Simulation summary

[DFT (r2SCAN)] Li2HgGeO4 (I-42m): number of electrons in occupied 2p states per O atom = 5.1, DOS-weighted average of E − E_VBM over occupied O 2p states = -2.26 eV
[r²SCAN+rVV10] CaGa2Te4 (I422): number of electrons in occupied 4s states per Ga atom = 1.2, DOS-weighted average of E − E_VBM over occupied Ga 4s states = -6.71 eV, number of electrons in occupied 4p states per Ga atom = 1.9, number of electrons in occupied 5s states per Te atom = 1.7, DOS-weighted average of E − E_VBM over occupied Te 5s states = -10.64 eV, number of electrons in occupied 5p states per Te atom = 4.5
[DFT (r2SCAN)] YCuAs2 (I4/mmm): number of electrons in occupied 4d states per Y atom = 2.1, number of electrons in occupied 3d states per Cu atom = 9.7, mean energy of the filled copper 3d states measured from the Fermi level = -3.03 eV, number of electrons in occupied 4s states per As atom = 1.6, mean energy of the filled arsenic 4s states measured from the Fermi level = -11.10 eV, number of electrons in occupied 4p states per As atom = 3.8
[r²SCAN+rVV10] AuAlTe2 (Cc): number of electrons in occupied 5d states per Au atom = 9.7, DOS-weighted average of E − E_VBM over occupied Au 5d states = -4.28 eV, number of electrons in occupied 3p states per Al atom = 1.9, number of electrons in occupied 5s states per Te atom = 1.8, DOS-weighted average of E − E_VBM over occupied Te 5s states = -11.28 eV, number of electrons in occupied 5p states per Te atom = 4.4